Simulation summary

4H-silicon carbide [P6_3mc], Ti(Si)-V(Si) complex, 4H polytype, charge -3, spin 1/2, on the hexagonal site of Si and the quasi-cubic site of Si, about C1 symmetry, nucleus: C with 3 Si at 1.83 Å, with the most spin by DD-PBE0 on HSE06 geometries → isotropic ¹³C hyperfine coupling a 114 MHz, axial ¹³C hyperfine coupling b (A∥ = a + 2b) 58.2 MHz, net spin on the atom (in its Voronoi cell) 0.657 electrons